Computed values

When Be migration by the vacancy mechanism in MoC (P-6m2) (on C's site, paired with a vacancy of C) is calculated with RPBE on r2SCAN geometries (remark: not checked against measurements), the solute–vacancy binding energy (positive = attractive) is 0.38 eV.

When vacancy-assisted Pt migration in Nb2N (diniobium nitride) (No. 162) (Nb-site substitutional–vacancy pair, vacancy also on the Nb site) is calculated with RPBE on r2SCAN geometries (remark: not checked against measurements), the solute–vacancy binding energy (positive = attractive) is 0.27 eV.

We ran optB86b-vdW on r2SCAN geometries on vacancy-assisted Re migration in TaSi2 (tantalum disilicide) (No. 180) (Ta-site substitutional–vacancy pair, vacancy also on the Ta site) (remark: not checked against measurements) and found that its solute–vacancy binding energy (positive = attractive) is 0.32 eV.

We ran PBEsol on r2SCAN geometries on Be migration by the vacancy mechanism in Ni2Si (Pnma) (on Ni's site, paired with a vacancy of Ni, axes b < a < c) (remark: not checked against measurements) and found that its solute–vacancy binding energy (positive = attractive) is 0.14 eV.

We ran r2SCAN on Bi migration by the vacancy mechanism in Ta2N (P-31m) (on Ta's site, paired with a vacancy of Ta) (remark: not checked against measurements; the host rearranges differently round the pair and the lone vacancy) and found that its solute–vacancy binding energy (positive = attractive) is 1.78 eV.

When vacancy-assisted K migration in ZrB2 (zirconium diboride) (No. 191) (Zr-site substitutional–vacancy pair, vacancy also on the Zr site) is calculated with optB86b-vdW on r2SCAN geometries (remark: not checked against measurements; may not be converged with the cell's size), the solute–vacancy binding energy (positive = attractive) is -0.33 eV.

We ran RPBE on r2SCAN geometries on vacancy-assisted Zr migration in WSi2 (tungsten disilicide) (No. 139) (W-site substitutional–vacancy pair, vacancy also on the W site) (remark: not checked against measurements; may not be converged with the cell's size) and found that its solute–vacancy binding energy (positive = attractive) is 0.07 eV.

We ran r2SCAN on vacancy-assisted Nb migration in RuTi (No. 221) (Ti-site substitutional–vacancy pair, vacancy also on the Ti site) (remark: not checked against measurements) and found that its solute–vacancy binding energy (positive = attractive) is 0.25 eV.

We ran RPBE on r2SCAN geometries on vacancy-assisted Y migration in Ni3Si (trinickel silicide) (No. 221) (Ni-site substitutional–vacancy pair, vacancy also on the Ni site) (remark: not checked against measurements) and found that its solute–vacancy binding energy (positive = attractive) is 1.32 eV.

When Pd migration by the vacancy mechanism in WC (P-6m2) (on W's site, paired with a vacancy of W) is calculated with r2SCAN (remark: not checked against measurements), the solute–vacancy binding energy (positive = attractive) is 0.89 eV.

We ran RPBE on r2SCAN geometries on Os migration by the vacancy mechanism in Ni2Al3 (P-3m1) (on Al's site, paired with a vacancy of Al) (remark: not checked against measurements; the host rearranges differently round the pair and the lone vacancy; in the lowest pair an atom of Ni has filled the Al vacancy and left its own site empty) and found that its solute–vacancy binding energy (positive = attractive) is 0.23 eV.

When vacancy-assisted Be migration in HfB2 (hafnium diboride) (No. 191) (Hf-site substitutional–vacancy pair, vacancy also on the Hf site) is calculated with r2SCAN (remark: not checked against measurements; may not be converged with the cell's size), the solute–vacancy binding energy (positive = attractive) is 0.23 eV.

We ran RPBE on r2SCAN geometries on Sc migration by the vacancy mechanism in MoSi2 (I4/mmm) (on Mo's site, paired with a vacancy of Mo) (remark: not checked against measurements; may not be converged with the cell's size) and found that its solute–vacancy binding energy (positive = attractive) is 0.16 eV.

When vacancy-assisted Bi migration in CoSi2 (cobalt disilicide) (No. 225) (Si-site substitutional–vacancy pair, vacancy also on the Si site) is calculated with optB86b-vdW on r2SCAN geometries (remark: not checked against measurements; the host rearranges differently round the pair and the lone vacancy), the solute–vacancy binding energy (positive = attractive) is 1.32 eV.

We ran RPBE on r2SCAN geometries on vacancy-assisted Ti migration in IrSi (iridium monosilicide) (No. 62) (at an Ir lattice site with a paired Ir vacancy, cell axes ordered b < a < c) (remark: not checked against measurements) and found that its solute–vacancy binding energy (positive = attractive) is 0.21 eV.

When vacancy-assisted Ca migration in Ta2AlC (No. 194) (Ca substituting for Al together with an Al vacancy as the initial state, whose lowest-energy solute-vacancy complex places Ca on an Ta site) is calculated with optB86b-vdW on r2SCAN geometries (remark: not checked against measurements; the host rearranges differently round the pair and the lone vacancy), the solute–vacancy binding energy (positive = attractive) is 0.04 eV.